First-principles data

1. interstitial H in amorphous InGaZnO4 (cooled at 3 K/ps), charge -1, as a hydroxyl whose O is bonded to Zn at 2.07 Å, In at 2.23 Å, In at 2.47 Å, with the next O 2.27 Å from H: DFT (r2SCAN) (remark: a learned potential made the glass; this method's wavenumbers just missed their lab check) harmonic O-H stretch wavenumber 3610 cm-1, O-H bond length 0.974 Å, Bader charge of H 0.57 e